[PBEsol ΔSCF on r2SCAN geometries] ordered Hf₀.₅Zr₀.₅O₂ (Pc), complex formed by an O monovacancy and a Ta atom occupying a Hf lattice site, polar orthorhombic phase, Hf and Zr in alternate (001) planes, charge +3, on the O site with 2 Hf at 2.13 to 2.25 Å and 2 Zr at 2.13 to 2.26 Å, atom: Ta with 6 O at 1.90 to 2.18 Å, part of the defect (remark: such values missed their lab check, which had only other elements; the frozen core may make Ta's shifts 10 to 20% too large): core-level Ta 4f binding-energy shift (relative to Ta on Hf's site at charge +1) = -0.05 eV